{"formula": "Si₂NCl₅", "sg": "P2₁/c, #14", "case": "(011) face, Cl-terminated, with Cl, Cl, Cl and Si₂Cl beneath, from the bulk band edges", "xc": "r2SCAN+rVV10", "electron affinity [eV]": 1.94}
{"formula": "ScSAt", "sg": "Pmmn", "xc": "HSE06", "computed layer band gap [eV]": 2.38}
{"formula": "LiTlHPO₃", "sg": "C2, #5", "case": "point defect N_O, site 4c at 0.15 0.56 0.59", "xc": "r2SCAN+rVV10 with HSE06 band edges", "remark": "further charges may be stable", "transition level above valence band (+1/0) [eV]": 1.25, "transition level below conduction band (+1/0) [eV]": 3.89, "transition level above valence band (0/-1) [eV]": 1.88, "transition level below conduction band (0/-1) [eV]": 3.26}
{"formula": "MoₓCr₁₋ₓTe₂ (x = 0.938)", "sg": "P6₃/mmc, #194", "case": "random-alloy phase", "xc": "HSE06", "computed band gap [eV]": 0.85}
{"formula": "Ca₄Si₂O₇F₂", "sg": "P2₁/c, #14", "case": "point defect Oᵢ, in the growth that favours it most", "xc": "r2SCAN with HSE06 band edges", "formation energy with Fermi level at valence band top (charge +2) [eV]": 0.93, "formation energy with Fermi level at valence band top (charge +1) [eV]": 1.21, "formation energy with Fermi level at valence band top (charge 0) [eV]": 2.21, "formation energy with Fermi level at valence band top (charge -1) [eV]": 5.43, "formation energy with Fermi level at valence band top (charge -2) [eV]": 7.92}
{"formula": "TaSiAs", "sg": "P4/nmm", "case": "dilute Hf solute", "xc": "r²SCAN", "remark": "it replaces Ta", "heat of solution at saturation [eV]": 0.03, "change of volume [Å³ per solute atom]": 3.8}
{"formula": "Ba₄NiPd", "sg": "C2/c, #15", "xc": "r2SCAN+rVV10", "nearest neighbours (Ba–Ni) [Å]": 2.97, "nearest neighbours (Ba–Pd) [Å]": 3.07}
{"formula": "wolframite-type nickel(II) molybdate", "case": "(111) face, O-terminated, with O and O beneath", "xc": "r2SCAN+U", "moment within spheres of topmost atoms (Ni) [μB]": 1.64}
{"formula": "ScTiSbO₆", "sg": "P-31c, #163", "case": "point defect Sb_Ti", "xc": "r2SCAN with HSE06 band edges", "remark": "further charges may be stable", "zero phonon line (hole capture at charge 0) [eV]": 3.84, "relaxation energy (hole capture at charge 0) [eV]": 0.84, "mean phonon energy (hole capture at charge 0) [meV]": 77, "lower bound on the Huang Rhys factor (hole capture at charge 0)": 10.9, "classical barrier to nonradiative capture (hole capture at charge 0) [eV]": 2.66, "emission peak if radiative (hole capture at charge 0) [eV]": 2.99}
{"formula": "Bi7Ta3O18", "sg": "P1", "case": "interstitial Ta", "xc": "DD-RSH-CAM", "transition level above valence band (+5/+2) [eV]": 3.29, "transition level below conduction band (+5/+2) [eV]": 0.92, "transition level above valence band (+2/+1) [eV]": 3.43, "transition level below conduction band (+2/+1) [eV]": 0.78}
{"formula": "CaTa₂O(P₄O₁₃)(P₂O₇)", "sg": "C2/m, #12", "case": "point defect v_Ca", "xc": "HSE06", "remark": "further charges may be stable", "transition level above valence band (0/-2) [eV]": 1.92, "transition level below conduction band (0/-2) [eV]": 2.89}
{"formula": "α-quartz GeO2", "sg": "P3121", "case": "Si on Ge's site next to interstitial H", "xc": "PBE0", "remark": "the host may rearrange around Si_Ge–H_i(-1); the host may rearrange around H_i(-1)", "binding energy (positive if they attract) (Si_Ge(0) + H_i(-1) → Si_Ge–H_i(-1)) [eV]": 0.00}
{"formula": "InGaS3", "sg": "#36", "case": "substitutional Tb impurity at the In site", "xc": "HSE06", "remark": "4f levels left out", "transition level above valence band (+2/0) [eV]": 0.20, "transition level below conduction band (+2/0) [eV]": 2.57}
{"formula": "Mo3Te4", "sg": "R-3", "case": "(10-11) surface, ending in Te over Te and Mo", "xc": "r²SCAN", "outer atoms move out from slab middle (Te) [Å]": -0.01}
{"formula": "α-As2Te3", "sg": "C2/m", "case": "Mg on As's site, site 4i at 0.29 0 0.86, in the growth that favours it most", "xc": "r2SCAN+rVV10 with HSE06 band edges", "formation energy with Fermi level at valence band top (charge +1) [eV]": 1.02, "formation energy with Fermi level at valence band top (charge 0) [eV]": 0.77, "formation energy with Fermi level at valence band top (charge -1) [eV]": 0.77}
{"formula": "chalcopyrite CuBS₂", "case": "(103) face, Cu-terminated, with S beneath, from the bulk band edges", "xc": "r²SCAN", "electron affinity [eV]": 3.39}